Calculated properties

With PBE+D3(BJ), we obtain for V$_{3}$S$_{4}$Se$_{2}$ in No. 164 (+1.5% [11$\bar{2}$0] uniaxial strain) (remark: doubtful) a magnetization M of 0.2 μB/atom.
With GGA-PBE, we obtain for RhCo in No. 166 (-1% [11$\bar{2}$0] uniaxial strain) a magnetization M of 1.2 μB/atom.
Calculations on Au$_{2}$CoSiO$_{4}$ in No. 7 with r²SCAN yield a magnetization M of 0.4 μB/atom.
Calculations on Hf$_{2}$VTiN$_{4}$ in No. 65 with DFT-LDA yield a magnetization M of 0.1 μB/atom.